Calculated properties

(Ga, Ta) co-doped SrZrO$_{3}$ perovskite (1 Ga and 1 Ta on Zr sites per 8 f.u.), most stable configuration found, cell and ions fully relaxed, P$\bar{1}$ symmetry
functional: r2SCAN+rVV10
remark: not checked against measurements
avg. bond distance for Ga: 2.018 Å
d$_{min}$ of Ga bonds: 1.986 Å
effective coordination number of Ga: 5.8
maximum Ga displacement from the ideal position: 0.00 Å
maximum O displacement from the ideal position: 0.53 Å

MoHCp(CO)3 adsorbed on Mo(110) precovered with 9.1 NH per nm², 1.75 nm² surface supercell
functional: rev-vdW-DF2
remark: an adsorbed state may be short-lived; it may split as it lands; the layer has a lower arrangement that the search missed
net charge of the adsorbed species by Bader analysis: -2.68 e
change in work function due to adsorption: 0.10 eV
maximum harmonic vibrational wavenumber of the adsorbate: 3160 cm^-1

α-cristobalite SiO$_{2}$(101) with a single-silanol surface concentration of 4.9 × 10¹⁴ cm⁻², reaction O-SiH2Me* + NH3 → O-SiHMe(NH2)* + H2 (co-reactant's ligand exchange; following O-H* + SiH3Me → O-SiH2Me* + H2; the grafted Si is bonded to one O of the surface), 1.63 nm² surface cell
functional: r2SCAN+rVV10
vacuum-referenced highest occupied level of the unreacted slab: -7.92 eV
pre-reaction slab LUMO (vs. vacuum): -1.47 eV
change in the slab's outward dipole per supercell on going from the initial surface to the saddle point: 0.49 e Å

4H-silicon carbide, P$_{\mathrm{Si}}$-B$_{\mathrm{C}}$, 4H polytype, charge +1, spin 1/2, on the quasi-cubic site of C and the quasi-cubic site of Si, about C1 symmetry, nucleus: C with 4 Si at 1.87 to 1.89 Å, 3.14 Å from the atom with the most spin
functional: HSE06
¹³C Fermi contact term a: 2.31 MHz
axial component b of the carbon-13 hyperfine tensor (A∥ = a + 2b): 2.97 MHz
integrated spin magnetization in the atom's Voronoi volume: 0.024 electrons
N$_{s}$↑ − N$_{s}$↓ in the atom's PAW sphere: 0.001 electrons
p-orbital spin population in the atom's PAW sphere: 0.015 electrons

interstitial C near the interface of SiO2 on 4H-SiC(11-20), 4.6 Å into the amorphous SiO2 from interface 2, bonded to 1 O + 1 Si at charge +2, bonded to 1 O + 2 Si at charge -2
functional: TASK
remark: one site in one model; a metastable level in HSE06; includes a wider rearrangement of the stack; its rebonding leaves an atom further out short of a bond; not converged with the cell's size; the same calculation in HSE06 missed its lab check
position of the +2/+1 charge transition level relative to the valence-band maximum of 4H-SiC: 1.14 eV

MoSe$_{2}$ (2H polytype, P63/mmc) containing 6.7×10²⁰ V atoms per cm³ on 4.17% of its Mo lattice sites, periodically doped bulk layered solid, neutral dopants, cell held at the pristine r2SCAN+rVV10 size and shape, no spin-orbit interaction
functional: r2SCAN on r2SCAN+rVV10 geometries
remark: the same calculation in HSE06 missed its lab check
computed E$_{g}$(doped) − E$_{g}$(undoped), taken between host-like band edges: -0.038 eV

β-phase Si$_{3}$N$_{4}$(0001) with 6.0 Si-H and 6.0 NH per square nanometre, etch step (*N)2(*NH)SiH + HF(g) + H2O(g) → (*N)(*NH)SiHF + *NH + H2O(g) (HF breaking the Si-N back bond (to *N), with H2O as the proton's relay), 1.50 nm² supercell
functional: r2SCAN+rVV10
new Si-F bond length in the product: 1.61 Å
new N-H bond length in the product: 1.01 Å

(100)-oriented Si$_{0.5}$Ge$_{0.5}$ with a 2×1 surface whose dimer atoms each carry one H, etch step (*GeH)(*Si)2SiH + HF(g) → (*Si)2SiHF + *GeH2 (HF breaking the Si-Ge dimer bond), target Si bound before the step to H at 1.49 Å, Ge at 2.46 Å and two Si neighbours at 2.35 and 2.36 Å, 2.46 Å bond severed, in-plane cell area 1.22 nm²
functional: r2SCAN+rVV10
remark: not checked against measurements; one random arrangement of the alloy
adsorption energy E$_{ads}$ before reaction (negative = exothermic): -0.24 eV

reaction Ir(cod)(Cp)* → Ir(cyclo[CCHCHCHCH])(cod)* + H* on Ir(211) precovered with 7.7 NH per nm², 1.82 nm² cell, cod: 1,5-cyclooctadiene
functional: harmonic transition-state theory on r2SCAN+rVV10//rev-vdW-DF2
remark: the same calculation in rev-vdW-DF2 missed its lab check on clean surfaces' barriers; an adsorbate's ring lies on the surface, and has nearly left its metal; may be too fast, as any rise to the separated fragments isn't counted
log10 of the rate constant of the forward reaction in s⁻¹ at 200 °C: 2.5
log10 of the rate constant of the forward reaction in s⁻¹ at 300 °C: 4.5
log10 of the rate constant of the forward reaction in s⁻¹ at 400 °C: 5.9

reaction Al(CH3CH(CH2)CH3)(EtCp)* → Al(CH3CH(CH2)CH3)* + (EtCp)* on Al-terminated Ni2Al3(10-11)
functional: harmonic transition-state theory on r2SCAN+rVV10//rev-vdW-DF2
remark: the same calculation in rev-vdW-DF2 missed its lab check on barriers; no saddle, as the path falls straight to the products
log10 of the site-normalized backward rate constant in s⁻¹ at unit coverages, 300 °C: 3.8

h-BN (P63/mmc), C on N's site next to a vacancy of N, at the measured lattice, charge +1, spin 1/2, about Cs symmetry, nucleus: B with 2 N at 1.43 to 1.44 Å and 1 C at 1.51 Å, 1.51 Å from the atom with the most spin
functional: r2SCAN on HSE06 geometries
remark: in a test radical the isotropic part was over 25% off the all-electron value
isotropic component of the boron-11 hyperfine interaction: -21.9 MHz
dipolar hyperfine coupling T of ¹¹B (A∥ = a$_{iso}$ + 2T): -1.55 MHz

half-cell reaction [Sn(HPO$_{4}$)(OH)$_{3}$(H$_{2}$O)$_{2}$]⁻ + 2 H⁺ + 2 e⁻ ⇌ [Sn(HPO$_{4}$)(OH)(H$_{2}$O)]⁻ + 3 H$_{2}$O (aqueous), ligand, in any protonation state: phosphate
functional: ωB97M-V/C-PCM//B3LYP-D4 with no outer waters
remark: the same calculation in ωB97M-V/SMD missed its lab check
E° vs SHE: 0.27 V

Nb$_{2}$O$_{5}$ in the amorphous state, one Kr atom
functional: r2SCAN+rVV10
remark: not checked against measurements; a learned potential made the glass; in some cells one of the path's saddles is unconfirmed, so the barrier may be too low, or the gas only turns or shifts at the saddle
activation energy for permeation, from the gas phase to the top of the easiest path through the glass (median of 5 cells): 2.76 eV
activation energy for permeation with ZPE correction (peak of the most favourable route through the glass, measured from the free gas, median across 5 cells): 2.78 eV
migration barrier from the lowest-energy site to the highest saddle point on the most favorable path through the glass, median across 5 simulation cells: 2.45 eV
ZPE-corrected diffusion barrier (highest point on the lowest-barrier path through the glass, relative to the most stable site, median of 5 cells): 2.45 eV

the reaction Si2H6* → 2 SiH3* on Si-terminated tetragonal MoSi2(112) precovered with 6.5 Br per nm², 1.24 nm² cell
functional: r2SCAN+rVV10//rev-vdW-DF2
remark: not checked against measurements; the surface itself rearranges; the layer rearranges into a higher form than its reference, and a lower one may exist; the layer has a lower arrangement that the search missed
ΔE$_{r}$ (each adsorbed species calculated separately): 0.03 eV

SiF(CH$_{3}$)$_{3}$ + HF → SiF$_{2}$(CH$_{3}$)$_{2}$ + CH$_{4}$ (gas-phase protonolysis)
functional: transition-state theory with Eckart tunneling on ωB97M-V//ωB97X-D3(BJ)
remark: this method missed its lab check on rates
high-pressure-limit log₁₀(reaction efficiency per collision) at 100 °C: -21.0
high-pressure-limit log₁₀(reaction efficiency per collision) at 200 °C: -17.5
high-pressure-limit log₁₀(reaction efficiency per collision) at 300 °C: -15.2
high-pressure-limit log₁₀(reaction efficiency per collision) at 400 °C: -13.5

TaN (tantalum mononitride) (P$\bar{6}$m2), S bound to the Ta vacancy, S coordinated by 2 N
functional: r2SCAN
minimum S-N distance: 1.88 Å
off-centre distance of sulfur from the closest ideal tantalum site (vacated): 0.54 Å